In-Ga-Zn oxide (amorphous, 3:2:1 metal atomic ratio), Zn atom (bonded to 4 O; to 5 O without the defect; 3.54 Å from the defect) at interstitial H (charge -1; as H on metal; nearest metals Zn at 1.6 Å, In at 1.9 Å, In at 2.8 Å, Ga at 3.1 Å and In at 3.4 Å) by HSE06 on r²SCAN geometries (remark: such values missed their lab check; a learned potential made the glass; usually not the lowest form at this charge; includes a lasting rearrangement of the glass) → ⁶⁷Zn quadrupole coupling C_Q (eQV_zz/h) 20.5 MHz
In-Ga-Zn oxide (amorphous, 1:3:6 metal atomic ratio), Zn atom (bonded to 4 O; 3.70 Å from the defect) at interstitial H (charge -1; as H on metal; nearest metals Zn at 1.6 Å, Zn at 1.7 Å, Zn at 2.8 Å, Zn at 2.8 Å and Ga at 2.9 Å) by HSE06 on r²SCAN geometries (remark: such values missed their lab check; a learned potential made the glass; usually not the lowest form at this charge; includes a lasting rearrangement of the glass) → ⁶⁷Zn quadrupole coupling C_Q (eQV_zz/h) -14.6 MHz
amorphous In-Zn oxide (In:Zn = 5:1), Zn atom (bonded to 5 O; 3.16 Å from the defect) at an O vacancy holding one H (charge +1; as H on metal; the missing O was bonded to 2 In and 1 Zn; nearest metals Zn at 1.9 Å, In at 2.2 Å, In at 2.5 Å, Zn at 3.2 Å and In at 3.2 Å) by r2SCAN (remark: such values missed their lab check; a learned potential made the glass) → ⁶⁷Zn quadrupole coupling C_Q (eQV_zz/h) -12.4 MHz, asymmetry ηQ of the quadrupole coupling tensor 0.51
amorphous oxide of Ga and Zn in the atomic ratio 1:2, Zn atom (with a share of the trapped electrons; neighbours O at 2.02, 2.12 and 2.18 Å; nearest metal Ga at 2.40 Å; 1.76 Å from the defect) at an O vacancy holding one H (charge -1; as H on metal; the missing O was bonded to 2 Ga and 1 Zn; nearest metals Zn at 1.8 Å, Ga at 1.9 Å, Ga at 2.1 Å, Zn at 2.7 Å and Ga at 3.4 Å) by HSE06 on r²SCAN geometries (remark: such values missed their lab check; a learned potential made the glass; metals trap two of the electrons, and in HSE06 such forms are almost never as stable as charge +1) → ⁶⁷Zn quadrupole coupling C_Q (eQV_zz/h) -25.0 MHz, asymmetry ηQ of the quadrupole coupling tensor 0.50
amorphous oxide of Ga and Zn in the atomic ratio 1:1, Zn atom (bonded to 4 O at 1.90 to 2.21 Å), defect-free, melt-quenched sample 5 by r²SCAN with semicore states (remark: such values missed their lab check; a learned potential made the glass) → ⁶⁷Zn quadrupole coupling C_Q (eQV_zz/h) -23.6 MHz
In-Ga-Zn oxide (amorphous, 1:1:4 metal atomic ratio), Zn atom (bonded to 4 O; 3.31 Å from the defect) at interstitial H (charge +1; as a hydroxyl; nearest metals Zn at 2.4 Å, Ga at 2.4 Å, Zn at 2.6 Å, In at 2.7 Å and Ga at 3.3 Å) by HSE06 on r²SCAN geometries (remark: such values missed their lab check; a learned potential made the glass; includes a lasting rearrangement of the glass) → ⁶⁷Zn quadrupole coupling C_Q (eQV_zz/h) -13.5 MHz
amorphous oxide of In and Zn in the atomic ratio 1:5, Zn atom (bonded to 4 O; 3.07 Å from the defect) at interstitial H (charge +1; as a hydroxyl; nearest metals Zn at 2.3 Å, Zn at 2.4 Å, Zn at 2.5 Å, Zn at 2.6 Å and Zn at 3.1 Å) by LAK on r²SCAN geometries (remark: such values missed their lab check; a learned potential made the glass) → ⁶⁷Zn quadrupole coupling C_Q (eQV_zz/h) 10.2 MHz
In-Ga-Zn oxide (amorphous, 1:2:1 metal atomic ratio), Zn atom (bonded to 4 O; 2.51 Å from the defect) at interstitial H (charge +1; as a hydroxyl; nearest metals Ga at 2.5 Å, Zn at 2.5 Å, Zn at 2.6 Å, In at 2.8 Å and Ga at 3.0 Å) by LAK on r²SCAN geometries (remark: such values missed their lab check; a learned potential made the glass) → ⁶⁷Zn quadrupole coupling C_Q (eQV_zz/h) 21.7 MHz
In-Ga-Zn oxide (amorphous, 3:1:1 metal atomic ratio), Zn atom (bonded to 4 O; 3.94 Å from the defect) at an O vacancy (charge +2; the missing O was bonded to 3 In and 1 Zn; nearest metals In at 2.2 Å, In at 2.4 Å, Zn at 2.7 Å, In at 2.7 Å and Zn at 2.9 Å) by r2SCAN (remark: such values missed their lab check; a learned potential made the glass) → ⁶⁷Zn quadrupole coupling C_Q (eQV_zz/h) 14.5 MHz, asymmetry ηQ of the quadrupole coupling tensor 0.74
amorphous oxide of In and Zn in the atomic ratio 1:2, Zn atom (bonded to 4 O; 3.86 Å from the defect) at an O vacancy (charge +2; the missing O was bonded to 1 In and 3 Zn; nearest metals Zn at 1.9 Å, Zn at 2.3 Å, In at 2.3 Å, Zn at 2.6 Å and Zn at 2.9 Å) by LAK on r²SCAN geometries (remark: such values missed their lab check; a learned potential made the glass) → ⁶⁷Zn quadrupole coupling C_Q (eQV_zz/h) 22.0 MHz
In-Ga-Zn oxide (amorphous, 2:1:3 metal atomic ratio), Zn atom (neighbours O at 1.88, 1.93 and 2.03 Å; H at 1.66 Å; nearest metal Zn at 2.66 Å; 1.66 Å from the defect) at interstitial H (charge -1; as H on metal; nearest metals Zn at 1.7 Å, Zn at 1.8 Å, Zn at 1.9 Å, Ga at 3.5 Å and In at 3.5 Å) by HSE06 on r²SCAN geometries (remark: such values missed their lab check; a learned potential made the glass; usually not the lowest form at this charge; includes a lasting rearrangement of the glass) → ⁶⁷Zn quadrupole coupling C_Q (eQV_zz/h) -18.4 MHz, asymmetry ηQ of the quadrupole coupling tensor 0.41
In-Ga-Zn oxide (amorphous, 5:1:3 metal atomic ratio), Zn atom (bonded to 4 O; 2.48 Å from the defect) at an O vacancy holding two H (charge +2; as one H on metal and a hydroxyl; the missing O was bonded to 2 In, 1 Ga and 1 Zn; nearest metals In at 2.2 Å, Zn at 2.2 Å, In at 2.3 Å, Ga at 2.3 Å and In at 3.4 Å) by LAK on r²SCAN geometries (remark: such values missed their lab check; a learned potential made the glass; the sign means little, as η is near 1) → ⁶⁷Zn quadrupole coupling C_Q (eQV_zz/h) 28.4 MHz